| Compound | Space group | System | Functional | Remark | Result |
|---|---|---|---|---|---|
| NbNiCuAl | F-43m | (110) surface, 4.2 Å film | HSE12 | doubtful: it includes the strain energy of another functional's geometry | surface energy γ 1.96 J/m2 |
| Fe$_5$Hf | F$\bar{4}$3m, No. 216 | - | HSE06 | - | electronic density of states near the Fermi level (within about 0.4 eV) 0.231 states/eV per atom; spin polarization P close to the Fermi level 24.62 %; largest atomic spin magnetic moment 3.146 μ_B |
| WTa$_2$(001) | Cmcm, No. 63 | 9.2 Å thick film | HSE06 | doubtful: it includes the strain energy of another functional's geometry | surface energy γ 2.94 J/m2 |
| Ta2RuPdSn2 | I-42d | - | MACE-MPA-0 (machine-learned potential) | - | formation energy per atom -0.14 eV/atom |
| tetragonal HfSrO$_3$ | I4/mcm, No. 140 | Mg$_\text{Hf}$, sublattice concentration 1/8 | PBEsol | - | energy of substitution 7.76 eV |
| AuPtLaSi$_2$(100) | P4/nmm, No. 129 | 8.6 Å thick film | AM05 | - | calculated energy band gap 0.00 eV |
| Ga$_2$In$_2$P$_3$As | Pm, No. 6 | Ga$_\text{P}$[0] (site 3 of 6), 32 atoms per supercell | HSE06 | doubtful | total spin moment m$_s$ of the cell 0.500 μ_B; largest atomic spin magnetic moment 0.079 μ_B |
| Pd$_2$Cr$_2$C | - | (10$\bar{1}$1)-oriented film, thickness ≈ 7 Å, indices referred to the ordered cell, Ti substituted for the outermost Cr | HSE06 | - | electronic density of states near the Fermi level (within about 0.2 eV) 0.532 states/eV per atom |